DFT results

Interstitial H in BaPTe3 in P21/c was studied in r2SCAN+rVV10, against HSE06's band edges, where its donor level below the CBM equals 0.91 eV, its acceptor level of interstitial hydrogen above the valence-band maximum equals 0.88 eV and its trap depth of the deepest defect level, relative to the nearest band edge equals 0.88 eV.

Interstitial hydrogen (H_i) in monoclinic AsPSe3 in No. 14 was studied in r2SCAN+rVV10, against HSE06's band edges, where its donor level below the CBM equals 0.86 eV, its acceptor level of interstitial hydrogen above the valence-band maximum equals 1.29 eV and its trap depth of the deepest defect level, relative to the nearest band edge equals 0.86 eV.

Interstitial H in PdP2H2 in P21/c was studied in r2SCAN+rVV10, against HSE06's band edges, where its donor level below the CBM equals 0.87 eV, its acceptor level of interstitial hydrogen above the valence-band maximum equals 1.32 eV and its trap depth of the deepest defect level, relative to the nearest band edge equals 0.87 eV.

Within r2SCAN+rVV10, against HSE06's band edges, interstitial hydrogen (H_i) in orthorhombic LiAg2I3 in No. 44 is found to have a donor level below the CBM of 2.29 eV, an acceptor level of interstitial hydrogen above the valence-band maximum of 1.47 eV and a trap depth of the deepest defect level, relative to the nearest band edge of 1.47 eV.